Simulation summary

formula & symmetry & functional & calculated least direct gap [eV] \\
\hline
KCa(CO3)F & P-6m2 & HSE06 & 6.22 \\